Computed values

1. PdCuAsO (space group P4/nmm, no. 129): LDA+U electronic DOS in a window of about ±0.2 eV centered on the Fermi energy 0.533 states/eV per atom
2. Zr$_{3}$MnPd$_{4}$ (space group P4/mmm, no. 123), on the lattice of Ti3MnPd4: DFT-r2SCAN electronic DOS in a window of about ±0.2 eV centered on the Fermi energy 0.517 states/eV per atom
3. NbMoW$_{5}$ (space group Cm, no. 8), +3% biaxial strain in the (001) plane, other dimensions held: DFT-PBEsol (remark: doubtful: it relaxed to a cell whose proportions differ from the given one's by over 8%) electronic DOS in a window of about ±0.2 eV centered on the Fermi energy 0.429 states/eV per atom, strain energy per atom 54.63 meV per atom, average in-plane normal stress (+ tensile, − compressive) 17.54 GPa
4. PbSn2ZnTe4 (space group P4mm), at 8 GPa: optB88-vdW electronic DOS in a window of about ±0.2 eV centered on the Fermi energy 0.207 states/eV per atom
5. BaPdCuGa (space group R3m): optPBE-vdW electronic DOS in a window of about ±0.2 eV centered on the Fermi energy 0.611 states/eV per atom
6. Au$_{2}$CuSbS$_{4}$ (space group I$\bar{4}$2m, no. 121): LAK electronic DOS in a window of about ±0.2 eV centered on the Fermi energy 0.218 states/eV per atom
7. TiCo$_{2}$PtSi$_{5}$ (space group P3m1, no. 156): MS2 electronic DOS in a window of about ±0.2 eV centered on the Fermi energy 0.438 states/eV per atom
8. Ta$_{4}$Re$_{3}$ (space group I4/mmm, no. 139): DFT-r2SCAN electronic DOS in a window of about ±0.2 eV centered on the Fermi energy 0.191 states/eV per atom
9. WTa (space group Cmm2, no. 35): WC electronic DOS in a window of about ±0.2 eV centered on the Fermi energy 0.723 states/eV per atom
10. Ni2AuZn (space group I4/mmm): TPSS (remark: doubtful: the average over energy may be far from the value at the Fermi level itself, and can even change the other way) electronic DOS in a window of about ±0.2 eV centered on the Fermi energy 0.871 states/eV per atom
11. Ni4Mn3Fe (space group I4/mmm): DFT-PBEsol electronic DOS in a window of about ±0.2 eV centered on the Fermi energy 0.996 states/eV per atom, spin polarization near the Fermi level -31.20 %, maximum site-projected spin moment 3.299 μB
12. MgTiCdGa (space group Pmmm, no. 47): LAK electronic DOS in a window of about ±0.2 eV centered on the Fermi energy 0.434 states/eV per atom, average electron speed at the Fermi level 4.622 10⁵ m/s
13. In$_{2}$Zr$_{2}$Se$_{3}$S$_{3}$ (space group Pm, no. 6), +3% biaxial strain in the (001) plane, other dimensions held: DFT-PBEsol electronic DOS in a window of about ±0.2 eV centered on the Fermi energy 0.614 states/eV per atom, strain energy per atom 6.369 meV per atom, average in-plane normal stress (+ tensile, − compressive) 1.291 GPa
14. FeCo$_{3}$Ni (space group P2$_{1}$/m, no. 11), on the lattice of FeCo3Pt: DFT-HSE06 electronic DOS in a window of about ±0.2 eV centered on the Fermi energy 0.291 states/eV per atom, spin polarization near the Fermi level -27.35 %, maximum site-projected spin moment 3.291 μB
15. LiIr$_{2}$AgO$_{6}$ (space group R3, no. 146), +2% uniaxial strain along [11-20]: BEEF-vdW electronic DOS in a window of about ±0.2 eV centered on the Fermi energy 0.667 states/eV per atom
16. Ni$_{2}$PdSn$_{2}$ (space group P3m1, no. 156), +1.5% biaxial strain in the (0001) plane: DFT-HSE06 electronic DOS in a window of about ±0.2 eV centered on the Fermi energy 0.326 states/eV per atom